Computed values

Q: What does HSE06 (relaxed in HSE06) + transition-state theory with r²SCAN prefactors give for a doubly H-occupied O vacancy in amorphous indium zinc oxide (In/Zn = 1/5) (mean of the values at the individual sites) (remark: a learned potential made the glass; not checked against measurements; in r2SCAN it would probably ionise first at some sites)?
A: The log₁₀ Γ (Γ in s⁻¹), minimum-barrier H hop between metal sites, charge 0, T = 100 °C is 1.9, the log₁₀ Γ (Γ in s⁻¹), minimum-barrier H hop between metal sites, charge 0, T = 250 °C is 5.3 and the log₁₀ Γ (Γ in s⁻¹), minimum-barrier H hop between metal sites, charge 0, T = 400 °C is 7.2.

Q: What does DFT (LDA) give for Ba₃Ti₂O₇ (Ruddlesden-Popper) (stress-free, space group Fmm2, the ideal Ruddlesden-Popper cell's axes a ≤ b, single domain at 0 K and fixed strain) (remark: the same calculation in r2SCAN+rVV10 missed its lab check; functionals disagree over twofold along one direction; functionals disagree on how polar it is; the cell is polar, so this may be a frozen ferroelectric's response)?
A: The smallest eigenvalue of the static dielectric tensor is 27.4, the middle eigenvalue of ε_static is 196 and the highest principal value of the static permittivity tensor is 311.

Task: estimate the RPBE ΔSCF on r²SCAN+rVV10 geometries result for a surface Al atom (bonded to 6 Ni and 2 Al, and to F of the adsorbate; 0.2 Å above the adsorbate-free surface's top heavy atom; one of 2 alike) beside intact adsorbed SiF4 on bare NiAl(110) surface (surface coverage 1.08 nm⁻²) (remark: its lab check passed, but had no case like this; partly dissociated, with a bond stretched by over 18%; its calibration, in a metal, may not carry over).
Answer: Fermi-referenced Al 2p3/2 XPS binding energy calibrated to a single measured peak 73.07 eV

Task: estimate the PBE0-D3(BJ) on r²SCAN+rVV10 geometries result for the reaction P-O + NH3 → P-NH2 + H-O of one molecule with one P-O bond in borophosphosilicate glass with three B and two P to 14 Si (modelled as Si28B6P4O75) (at one 1.58 Å bond picked as typical, with the attacked P bonded to 4 O, and the leaving O to 1 B and 1 P at an angle of 140° to the bond) (remark: barely checked against measurements; the glass is a bond-switching model; other bonds change too; probably about 0.2 eV too low, to judge by coupled cluster on molecules).
Answer: E_TS (vs. free gas + empty glass) 1.72 eV

Q: What does r²SCAN+rVV10 give for zinc blende ZnO with Na on 16.7% of the cation sites and Al on 16.7% of the cation sites (stress-free, one quasi-random Zn32Na8Al8O48 cell)?
A: The Bader charge of Zn (average) is 1.27 e, the Bader charge of Al (average) is 2.56 e, the Bader charge of Na (average) is 0.85 e and the Bader charge of O (average) is -1.42 e.

Q: What does r²SCAN+rVV10 give for the reaction Ru(EtCp)2 → C14H17Ru* + H* (by C-H scission, and then H2O leaves to the gas; Ru(EtCp)2 = bis(ethylcyclopentadienyl)ruthenium) at a full inhibitor layer of acetic acid (bound by AcOH + OH* → C2H3O2* + H2O; 5.6 per nm²), less one molecule per cell, on Cu2O(100) with 5.6 bridging OH per nm² (a model of copper's native oxide) (1.43 nm² cell) (remark: not checked against measurements)?
A: The transition-state energy relative to the separated reactants is 0.79 eV, the activation barrier relative to the adsorbed state is 1.54 eV, the ΔE_TS, inhibited minus uninhibited surface, each at its best site is 0.28 eV, the reaction energy with the products still adsorbed, referenced to the separated reactants is 0.33 eV and the ΔE, separated reactants → separated products is 1.25 eV.

Q: What does ωB97M-V//ωB97X-D3(BJ) give for the gas-phase dissociation CF3CF=CH2⁺ → CF3⁺ + CH2=CF (parent molecule: 2,3,3,3-tetrafluoropropene) (remark: not checked against measurements)?
A: The ΔE of dissociation at 0 K is 2.94 eV.

Task: estimate the DFT (r2SCAN) result for Na on Ga's site in zinc-blende GaP in F-43m (remark: the spin is unsure).
Answer: number of unpaired electrons per defect of charge 0 2, number of unpaired electrons per defect of charge -1 1, number of unpaired electrons per defect of charge -2 0.0 and local magnetic moment on the Na atom in charge state 0, within its PAW sphere 0.02 Bohr magnetons